Simulation summary

Task: estimate the r²SCAN result for Na3Cd2Cl7 (Cmc2_1).
Answer: splitting of the top two valence bands 0.00 eV

Task: estimate the r²SCAN result for AgRhSe2 (R-3m).
Answer: splitting of the top two valence bands 0.00 eV

Task: estimate the r²SCAN+rVV10 result for C4H3BrClN3 (P2_1/c).
Answer: splitting of the top two valence bands 0.00 eV

Task: estimate the r²SCAN result for Sr2InTaO6 (I4/m).
Answer: splitting of the top two valence bands 0.00 eV

Task: estimate the r²SCAN+rVV10 result for C8H4N2S2 (P21/c).
Answer: splitting of the top two valence bands 0.00 eV

Q: What does r²SCAN give for K2SnAs2O6 (P-3m1)?
A: The splitting of the top two valence bands is 0.00 eV.

Task: estimate the r²SCAN+rVV10 result for C12H17AlK4O18 (P-1).
Answer: splitting of the top two valence bands 0.03 eV

Q: What does r²SCAN+rVV10 give for Cs3Te2S (P-62m)?
A: The splitting of the top two valence bands is 0.00 eV.

Q: What does r²SCAN+rVV10 give for KTl2PrI6 (R3)?
A: The splitting of the top two valence bands is 0.21 eV.

Q: What does r²SCAN+rVV10 give for ordered TlI0.8Br0.2 (Immm)?
A: The splitting of the top two valence bands is 0.06 eV.

Task: estimate the r²SCAN result for Y4PdO7 (P-1).
Answer: splitting of the top two valence bands 0.06 eV

Task: estimate the r²SCAN result for C2HN3 (Cmc21).
Answer: splitting of the top two valence bands 0.13 eV

Q: What does r²SCAN give for LiTl3Te2S6 (C2/m)?
A: The splitting of the top two valence bands is 0.72 eV.

Task: estimate the r²SCAN+rVV10 result for C10H9NO2Se (P-1).
Answer: splitting of the top two valence bands 0.24 eV

Task: estimate the r²SCAN+rVV10 result for CsNaCdS2 (I-4m2).
Answer: splitting of the top two valence bands 0.09 eV

Task: estimate the r²SCAN+rVV10 result for Rb3KCe2Se6 (C2/m).
Answer: splitting of the top two valence bands 0.06 eV

Task: estimate the r²SCAN+U result for K2UO2(C2O4)(SO4)·3H2O (P-1).
Answer: splitting of the top two valence bands 0.05 eV

Task: estimate the r²SCAN+rVV10 result for Na3Ca2TaSe6 (C2/m).
Answer: splitting of the top two valence bands 0.00 eV

Task: estimate the r²SCAN result for Ca2GeP2 (P2_1/c).
Answer: splitting of the top two valence bands 0.00 eV

Task: estimate the r²SCAN result for Sr5Au2O8 (I4/mmm).
Answer: splitting of the top two valence bands 0.14 eV

Task: estimate the r²SCAN result for Rb3NaHg2H8 (P-3m1).
Answer: splitting of the top two valence bands 0.02 eV

Q: What does r²SCAN+rVV10 give for C10H11NO4 (P-1)?
A: The splitting of the top two valence bands is 0.17 eV.

Task: estimate the r²SCAN result for Na2AgPS4 (Pmn2_1).
Answer: splitting of the top two valence bands 0.35 eV

Task: estimate the r²SCAN+rVV10 result for CsUO3Br (P2_1/m).
Answer: splitting of the top two valence bands 0.18 eV